DFT results

## Ti₂Fe₃Sb₂ (112̄0) (R3m, No. 160), 10.4 Å thick layer
r2SCAN results
nearest-neighbor distance averaged over all atoms: 2.467 Å
film thickness measured between the outermost atomic centers: 8.773 Å
shortest nearest-neighbor distance: 2.268 Å

## Sc2Mn2CSi2 (I4/mmm), (100) surface, 9.4 Å film
r2SCAN results
nearest-neighbor distance averaged over all atoms: 2.171 Å
shortest nearest-neighbor distance: 1.875 Å

## Ga₅N₂PAs₂ (112̄0) (R3m, No. 160), 7.3 Å thick layer
PBEsol results
nearest-neighbor distance averaged over all atoms: 2.136 Å
film thickness measured between the outermost atomic centers: 6.733 Å
shortest nearest-neighbor distance: 1.868 Å

## CoPt2 (I4/mmm), (110) surface, 9.6 Å film
r2SCAN results
nearest-neighbor distance averaged over all atoms: 2.599 Å
film thickness measured between the outermost atomic centers: 7.618 Å
shortest nearest-neighbor distance: 2.574 Å

## La₂AuGe, (110) surface slab, approximately 10 Å thick, indexed in the ordered unit cell, with Y on the outermost La sites
PBEsol results
nearest-neighbor distance averaged over all atoms: 2.997 Å
thickness d from the bottommost to the topmost atom: 7.616 Å
substituent–host nearest-neighbor distance in the film: 2.852 Å

## Pd2Cu2Sn (C2/m), (100) surface, 12.6 Å film
r2SCAN results
nearest-neighbor distance averaged over all atoms: 2.547 Å
film thickness measured between the outermost atomic centers: 11.20 Å
shortest nearest-neighbor distance: 2.376 Å

## Nb₃Si₂ (1 0 1) (P4/mbm, No. 127), 9.3 Å thick layer
r2SCAN results
nearest-neighbor distance averaged over all atoms: 2.516 Å
film thickness measured between the outermost atomic centers: 8.575 Å
shortest nearest-neighbor distance: 2.368 Å

## LaRh₄Sn₆ (0 0 1) (I4̄2m, No. 121), 4.8 Å thick layer
r2SCAN results
nearest-neighbor distance averaged over all atoms: 2.681 Å
film thickness measured between the outermost atomic centers: 4.057 Å
shortest nearest-neighbor distance: 2.629 Å

## CaCu₈As₄ (1 0 1) (I4/m, No. 87), 3.6 Å thick layer
r2SCAN results
nearest-neighbor distance averaged over all atoms: 2.350 Å
film thickness measured between the outermost atomic centers: 2.994 Å
shortest nearest-neighbor distance: 2.232 Å

## MgPd3P (P21/m), (010) surface, 7.8 Å film
r2SCAN results
nearest-neighbor distance averaged over all atoms: 2.377 Å
film thickness measured between the outermost atomic centers: 6.218 Å
shortest nearest-neighbor distance: 2.278 Å

## Al₅P₂Sb₃ (1 0 0) (Imm2, No. 44), 6.2 Å thick layer
HSE06 results
nearest-neighbor distance averaged over all atoms: 2.469 Å
film thickness measured between the outermost atomic centers: 4.991 Å
shortest nearest-neighbor distance: 2.327 Å

## CaLaAgTe₃ (0 1 0) (P2₁/m, No. 11), 8.7 Å thick layer
PBEsol results
nearest-neighbor distance averaged over all atoms: 2.888 Å
film thickness measured between the outermost atomic centers: 7.417 Å
shortest nearest-neighbor distance: 2.718 Å

## Cs₅AgBr₄ (1 1 0) (I4/mmm, No. 139), 3.6 Å thick layer
r2SCAN results
nearest-neighbor distance averaged over all atoms: 3.636 Å
film thickness measured between the outermost atomic centers: 0.000 Å
shortest nearest-neighbor distance: 3.605 Å

## RbPdF₆ (112̄0) (R3̄m, No. 166), 11.6 Å thick layer
r2SCAN results
nearest-neighbor distance averaged over all atoms: 2.003 Å
film thickness measured between the outermost atomic centers: 10.28 Å
shortest nearest-neighbor distance: 1.869 Å

## In4GaAs5 (I-4), (100) surface, 14.2 Å film
r2SCAN results
nearest-neighbor distance averaged over all atoms: 2.592 Å
film thickness measured between the outermost atomic centers: 12.97 Å
shortest nearest-neighbor distance: 2.475 Å

## TaPtSe₃Te (Cm, No. 8), ultrathin sheet, 2L
r2SCAN+D3(BJ) results
nearest-neighbor distance averaged over all atoms: 2.543 Å
thickness d from the bottommost to the topmost atom: 9.835 Å
mean interlayer distance: 6.324 Å